1. monoclinic hafnia (P21/c), complex formed by a Ba atom occupying a Hf lattice site and a H interstitial defect (Ba_Hf–H_i), charge 0, spin 1/2, about C1 symmetry, nucleus: Hf with 7 O at 2.00 to 2.77 Å, 2.77 Å from the atom with the most spin: DD-PBE0 on HSE06 geometries (remark: this charge is never the stable one; the isotropic part lacks core polarization) ¹⁷⁷Hf isotropic hyperfine parameter a_iso -14.3 MHz, dipolar ¹⁷⁷Hf hyperfine coupling constant T (A∥ = a_iso + 2T) 0.30 MHz